{"compound": "a free-standing (101) film of 6 cation layers cut from tetragonal (P42/nmc) ZrO2", "system": "indexed on a 3.6 × 3.6 × 5.2 Å cell, with 2 H2O taken up on each face, doped with 1 Ge for Zr per 45 Å² cell, dopants in the middle layers", "method": "r²SCAN on r²SCAN+rVV10 geometries", "remark": "not checked against measurements", "E_sol (from rutile GeO₂, releasing m-ZrO₂) [eV per Ge]": 0.379}